Calculated properties

| compound | space group | system | functional | V/N [Å³ per atom] |
|---|---|---|---|---|
| Ba4SiGe3 | Cm, #8 | uniaxial [010] strain of +0.8% | PBEsol | 31.3 |